[HISS] NiCo₂Au₃O₆ in #12 (remark: not the ground state; doubtful: the cell and its end members may not have kept one structure): excess enthalpy over a mechanical mixture of R3̄m AuCoO₂ and R3̄m AuNiO₂ = -59.87 meV atom⁻¹